Q: What does ωB97M-V/SMD//B3LYP-D4 give for the aqueous cleavage of the Ti-N bond of Ti(OH)3-NHTi(OH)3 (a cluster model of the oxidised surface of a nitride of Ti) by two HF (3 extra explicit H2O, [preassociated etchant] = 1 M, via initial coordination of the entering group to the metal) (remark: this method missed its lab check; the metal has fewer neighbors than in many solids, so may react far more easily than its film; the metal may hold too few waters; ωB97M-V's barriers on metals are below measured ones; forms with a further bridge, which can be much lower, were left out)?
A: The gas-phase ΔEel part of the activation Gibbs energy at 25 °C is 42.6 kJ mol⁻¹, the continuum solvation correction ΔΔG_solv to the free-energy barrier at 25 °C is 3.5 kJ mol⁻¹, the ΔZPE term of the free-energy barrier ΔG‡ at 25 °C is -11.6 kJ mol⁻¹, the ΔH‡_thermal (25 °C, excl. ZPE) is 0.7 kJ mol⁻¹ and the ΔG‡ − ΔH‡ at 25 °C (entropic term, −TΔS‡) is -1.7 kJ mol⁻¹.

Q: What does ωB97M-V/SMD//B3LYP-D4 give for water attack facilitated by NH3(aq) on the SiN_x model cluster Si(NH2)(OH)2-NH2 with rupture of the Si–N bond (explicit solvation by 3 further H2O, 1 mol dm⁻³ etchant, by an associative mechanism) (remark: this method missed its lab check; ωB97M-V's Si-N barriers are far below those from measured etch rates)?
A: The gas-phase ΔEel part of the activation Gibbs energy at 25 °C is -0.8 kJ mol⁻¹, the continuum solvation correction ΔΔG_solv to the free-energy barrier at 25 °C is -11.1 kJ mol⁻¹, the ΔZPE term of the free-energy barrier ΔG‡ at 25 °C is 13.2 kJ mol⁻¹, the ΔH‡_thermal (25 °C, excl. ZPE) is -0.5 kJ mol⁻¹ and the ΔG‡ − ΔH‡ at 25 °C (entropic term, −TΔS‡) is 50.6 kJ mol⁻¹.

Task: estimate the ωB97M-V/SMD//B3LYP-D4 result for Si–N bond cleavage in SiF3-NHBH2 (a cluster model of SiBN) by HF in aqueous solution (explicit solvation by 3 further H2O, 1 mol dm⁻³ etchant, by an associative mechanism) (remark: this method missed its lab check; ωB97M-V's Si-N barriers are far below those from measured etch rates).
Answer: gas-phase ΔEel part of the activation Gibbs energy at 25 °C 18.8 kJ mol⁻¹, continuum solvation correction ΔΔG_solv to the free-energy barrier at 25 °C -27.9 kJ mol⁻¹, ΔZPE term of the free-energy barrier ΔG‡ at 25 °C 2.3 kJ mol⁻¹, ΔH‡_thermal (25 °C, excl. ZPE) 0.0 kJ mol⁻¹ and ΔG‡ − ΔH‡ at 25 °C (entropic term, −TΔS‡) 50.2 kJ mol⁻¹

Task: estimate the ωB97M-V/SMD//B3LYP-D4 result for the aqueous cleavage of the Si-N bond of SiH(OH)2-NHSiH3 (a cluster model of silicon nitride) by H3PO4 with H3O⁺ (3 further explicit waters, etchant at 1 mol/L, its parts already together, associative path) (remark: this method missed its lab check; ωB97M-V's Si-N barriers are far below those from measured etch rates).
Answer: gas-phase ΔEel part of the activation Gibbs energy at 25 °C -44.8 kJ mol⁻¹, continuum solvation correction ΔΔG_solv to the free-energy barrier at 25 °C 0.1 kJ mol⁻¹, ΔZPE term of the free-energy barrier ΔG‡ at 25 °C 11.6 kJ mol⁻¹, ΔH‡_thermal (25 °C, excl. ZPE) -0.7 kJ mol⁻¹ and ΔG‡ − ΔH‡ at 25 °C (entropic term, −TΔS‡) 54.4 kJ mol⁻¹

Task: estimate the ωB97M-V/SMD//B3LYP-D4 result for the InCl2(H2O)-NH2 + Br2 reaction in water (In–N bond oxidation, cluster model of InN) (3 additional explicit water molecules, 1 M etchant, stepwise oxidation) (remark: this method missed its lab check; rough, as its top isn't a saddle; the metal has fewer neighbors than in many solids, so may react far more easily than its film; the metal may hold too few waters; ωB97M-V's barriers on metals are below measured ones).
Answer: gas-phase ΔEel part of the activation Gibbs energy at 25 °C -79.9 kJ mol⁻¹, continuum solvation correction ΔΔG_solv to the free-energy barrier at 25 °C 86.9 kJ mol⁻¹, ΔZPE term of the free-energy barrier ΔG‡ at 25 °C 3.2 kJ mol⁻¹, ΔH‡_thermal (25 °C, excl. ZPE) -2.2 kJ mol⁻¹ and ΔG‡ − ΔH‡ at 25 °C (entropic term, −TΔS‡) 61.8 kJ mol⁻¹

Task: estimate the ωB97M-V/SMD//B3LYP-D4 result for the aqueous SiF3-NHSi(CH3)3 + HF + H3O⁺ reaction (Si–N cleavage, SiCN cluster model) (associative reaction path, 1 M etchant as a preformed complex, 3 added explicit waters) (remark: this method missed its lab check; another path, with a much lower barrier, may be taken instead; ωB97M-V's Si-N barriers are far below those from measured etch rates).
Answer: gas-phase ΔEel part of the activation Gibbs energy at 25 °C 21.9 kJ mol⁻¹, continuum solvation correction ΔΔG_solv to the free-energy barrier at 25 °C 67.9 kJ mol⁻¹, ΔZPE term of the free-energy barrier ΔG‡ at 25 °C -11.4 kJ mol⁻¹, ΔH‡_thermal (25 °C, excl. ZPE) 5.9 kJ mol⁻¹ and ΔG‡ − ΔH‡ at 25 °C (entropic term, −TΔS‡) -13.4 kJ mol⁻¹

Q: What does ωB97M-V/SMD//B3LYP-D4 give for the aqueous oxidation of the Si-Si bond of Si(OH)3-Si(SiH3)2GeH3 (a cluster model of SiGe) by HO2⁻ (3 further explicit waters, etchant at 1 mol/L, multistep oxidation) (remark: this method missed its lab check)?
A: The gas-phase ΔEel part of the activation Gibbs energy at 25 °C is 24.0 kJ mol⁻¹, the continuum solvation correction ΔΔG_solv to the free-energy barrier at 25 °C is 18.4 kJ mol⁻¹, the ΔZPE term of the free-energy barrier ΔG‡ at 25 °C is -4.3 kJ mol⁻¹, the ΔH‡_thermal (25 °C, excl. ZPE) is -0.9 kJ mol⁻¹ and the ΔG‡ − ΔH‡ at 25 °C (entropic term, −TΔS‡) is 2.8 kJ mol⁻¹.

Q: What does ωB97M-V/SMD//B3LYP-D4 give for the reaction of the F⁻ anion with the silicon nitride model compound Si(NH2)2(OH)-NHSiH3 to break the Si–N bond under aqueous conditions (1 additional explicit water molecule(s), etchant 1 mol/L, associative pathway) (remark: this method missed its lab check; with so few waters the barrier may be far off; ωB97M-V's Si-N barriers are far below those from measured etch rates)?
A: The gas-phase ΔEel part of the activation Gibbs energy at 25 °C is 32.2 kJ mol⁻¹, the continuum solvation correction ΔΔG_solv to the free-energy barrier at 25 °C is 18.2 kJ mol⁻¹, the ΔZPE term of the free-energy barrier ΔG‡ at 25 °C is -7.5 kJ mol⁻¹, the ΔH‡_thermal (25 °C, excl. ZPE) is -2.6 kJ mol⁻¹ and the ΔG‡ − ΔH‡ at 25 °C (entropic term, −TΔS‡) is 7.1 kJ mol⁻¹.